{"compound": "a-In–Ga–Zn–O with cation ratio In:Ga:Zn = 3:1:1", "system": "H atom (of a hydroxyl; nearest O at 0.972 and 2.22 Å; its O has In at 2.24 Å (which has 5 O), In at 2.33 Å (6 O), In at 2.37 Å (6 O), Zn at 2.49 Å (5 O)) at interstitial H (charge +1; as a hydroxyl; nearest metals Zn at 2.5 Å, In at 2.7 Å, Zn at 2.7 Å, In at 2.8 Å and Zn at 2.8 Å)", "method": "r2SCAN", "remark": "such values missed their lab check, which had only other elements; a learned potential made the glass", "²H quadrupolar coupling constant (C_Q) [MHz]": 0.277, "electric-field-gradient (EFG) asymmetry η": 0.03}
{"compound": "a-In–Ga–Zn–O with cation ratio In:Ga:Zn = 3:1:2", "system": "H atom (of a hydroxyl; nearest O at 0.999 and 1.62 Å; its O has In at 2.20 Å (which has 6 O), In at 2.20 Å (4 O), In at 2.25 Å (6 O)) at an O vacancy holding two H (charge +2; as one H on metal and a hydroxyl; the missing O was bonded to 2 In, 1 Ga and 1 Zn; nearest metals In at 2.0 Å, In at 2.2 Å, Ga at 2.2 Å, Zn at 2.9 Å and Ga at 3.4 Å)", "method": "r2SCAN", "remark": "such values missed their lab check, which had only other elements; a learned potential made the glass", "²H quadrupolar coupling constant (C_Q) [MHz]": 0.192, "electric-field-gradient (EFG) asymmetry η": 0.06}
{"compound": "amorphous In-Zn oxide (In:Zn = 1:3)", "system": "H atom (neighbours Zn at 1.58 Å (which has 3 O), In at 1.99 Å (5 O), Zn at 2.23 Å (3 O); nearest O at 2.77 and 2.83 Å; H at 2.15 Å) at an O vacancy holding two H (charge 0; as two H on metals; the missing O was bonded to 1 In and 3 Zn; nearest metals Zn at 1.9 Å, Zn at 2.1 Å, Zn at 2.2 Å, In at 2.3 Å and Zn at 3.0 Å)", "method": "LAK on r2SCAN geometries", "remark": "such values missed their lab check, which had only other elements; a learned potential made the glass", "²H quadrupolar coupling constant (C_Q) [MHz]": 0.069, "electric-field-gradient (EFG) asymmetry η": 0.43}
{"compound": "amorphous InGaZnO4 of low density (4.75 g/cm³)", "system": "H atom (of a hydroxyl; nearest O at 0.962 and 3.14 Å; its O has Ga at 1.98 Å (which has 4 O), In at 2.32 Å (5 O)) at interstitial H (charge -1; as a hydroxyl; nearest metals Ga at 2.6 Å, In at 2.9 Å, In at 3.0 Å, Ga at 3.8 Å and Zn at 3.8 Å)", "method": "LAK on r2SCAN geometries", "remark": "such values missed their lab check, which had only other elements; a learned potential made the glass; metals trap two of the electrons, and in HSE06 such forms are almost never as stable as charge +1", "²H quadrupolar coupling constant (C_Q) [MHz]": 0.320, "electric-field-gradient (EFG) asymmetry η": 0.02}